Rh₂PdAuNi₄Ge₄ (I4mm, #107) (-0.8% biaxial strain in the (001) plane) was studied in DFT-r2SCAN, where its strain normal to the (001) plane equals 0.765 %.
Within DFT-PBEsol, Cd4Co (I4/m) (+0.75% biaxial strain in the (001) plane) is found to have a strain normal to the (001) plane of -0.679 %.
Within DFT-r2SCAN, Ga₂AlNP₂ (I-4m2, #119) (-3.6% biaxial strain in the (001) plane) is found to have a strain normal to the (001) plane of 3.447 %.
Within DFT-r2SCAN, CoNi₂ (I4/mmm, #139) (-1% biaxial strain in the (001) plane) is found to have a strain normal to the (001) plane of 1.034 %.
BeZnS₂ (P-4m2, #115) (+1.5% biaxial strain in the (001) plane) was studied in DFT-r2SCAN, where its strain normal to the (001) plane equals -1.433 %.
Within DFT-r2SCAN, TiSi₄C₅ (I-4, #82) (+3.6% biaxial strain in the (001) plane) is found to have a strain normal to the (001) plane of -3.325 %.
Within DFT-r2SCAN, Sr3PbSe4 (P4/mmm) (-1% biaxial strain in the (001) plane) is found to have a strain normal to the (001) plane of 0.286 %.
Hf₄RhIn (P4/mmm, #123) (-2.4% biaxial strain in the (001) plane) was studied in DFT-r2SCAN, where its strain normal to the (001) plane equals 4.218 %.
LaOsSi₃ (I4mm, #107) (-2% biaxial strain in the (001) plane) was studied in DFT-r2SCAN, where its strain normal to the (001) plane equals 1.424 %.
Within DFT-HSE06, KCuO (I4/mmm) (-1.5% biaxial strain in the (001) plane) is found to have a strain normal to the (001) plane of 0.888 %.
Within DFT-r2SCAN, ScPdCuGe₂ (I-4m2, #119) (-3.6% biaxial strain in the (001) plane) is found to have a strain normal to the (001) plane of 3.603 %.
SnTaNbO₆ (Cm, #8) (+0.5% biaxial strain in the (001) plane) was studied in DFT-HSE06, where its strain normal to the (001) plane equals -0.923 %.
FrRb₂TaO₄ (I-42m, #121) (+1% biaxial strain in the (001) plane) was studied in DFT-r2SCAN, where its strain normal to the (001) plane equals -1.215 %.
AgZn₂InSe₄ (I-42m, #121) (-3% biaxial strain in the (001) plane) was studied in DFT-HSE06, where its strain normal to the (001) plane equals 3.715 %.
Within DFT-HSE06, K₂MnCl₄Br₂ (I4/mmm, #139) (+1.2% biaxial strain in the (001) plane) is found to have a strain normal to the (001) plane of -1.190 %.
chalcopyrite CuGaS₂ (-1.5% biaxial strain in the (001) plane) was studied in DFT-HSE06, where its strain normal to the (001) plane equals 1.709 %.